Simulation summary

Compound, Symmetry, Theory, Heat of formation [eV atom⁻¹]
Ag1 Pd3 Te2 Zn2, "Pmma, orthorhombic", r²SCAN+rVV10, -0.28